DFT results

At the r2SCAN+rVV10 level, BaH<sub>6</sub>N<sub>2</sub>Se<sub>2</sub> (P-1, #2) shows an electron band mass of 0.70 mₑ.